Within r²SCAN molecular dynamics, a recoiling Al atom in AlAs [No. 216] (PKA bonded to 4 As, 144-atom supercell, 0 K, recoil along [-1 1 0.2], 43° from the direction to a bonded neighbor, impact parameter 0.6 Å relative to the Al atom 4.0 Å ahead) (remark: not checked against measurements; from the kinematics of one head-on collision with a free atom) is found to have a minimum hydrogen ion kinetic energy to reach the recoil threshold for any stable defect of 74.9 eV, a minimum helium ion kinetic energy to reach the recoil threshold for any stable defect of 23.1 eV, a minimum boron ion kinetic energy to reach the recoil threshold for any stable defect of 12.7 eV, a minimum fluorine ion kinetic energy to reach the recoil threshold for any stable defect of 10.7 eV, a minimum argon ion kinetic energy to reach the recoil threshold for any stable defect of 10.8 eV and a minimum arsenic ion kinetic energy to reach the recoil threshold for any stable defect of 13.4 eV.